amorphous Ga-Zn mixed oxide with a molar Ga-to-Zn ratio of 5:1, Ga atom (neighbours O at 1.84, 1.84 and 1.88 Å; H at 1.55 Å; nearest metal Zn at 3.01 Å; 1.55 Å from the defect) at an O vacancy with one H 3.9 Å away (charge -1; as H on metal; the missing O was bonded to 2 Ga and 2 Zn; the metals nearest to the vacant site are Ga at 1.4 Å, Ga at 1.7 Å, Ga at 2.1 Å, Ga at 3.0 Å and Ga at 3.6 Å) by r2SCAN ΔSCF (remark: not checked against measurements; a learned potential made the glass; metals trap two of the electrons; without the cell's charged background, about 0.2 eV higher per unit of positive charge) -> core-level Ga 2p binding-energy shift (relative to its element's mean in the defect-free film) -0.33 eV